{"compound": "Ru-for-Ni substitution at the (101) twin interface in MnP-type NiSi", "system": "solute on the Ni site 1.7 Å away from the interface plane, boundary area of 1.01 nm² per solute atom", "method": "r²SCAN", "remark": "not checked against measurements", "energy change on moving the solute from a substitutional site in bulk NiSi to the segregation site [eV]": 0.12}
{"compound": "Cu substituting for Si at the coincidence interface of Pnma NiSi(010) with Ta-terminated WC-type TaN(0001)", "system": "substituting for Si 1.0 Å from the interface plane, one solute atom per 1.42 nm², matched at 5:19 surface cells, rotated by 7.4°, TaN strained by 3.5% and -3%", "method": "r²SCAN", "remark": "not checked against measurements; an idealized interface, with no sites tried inside the TaN", "energy change on moving the solute from a substitutional site in bulk NiSi to the segregation site [eV]": -0.44}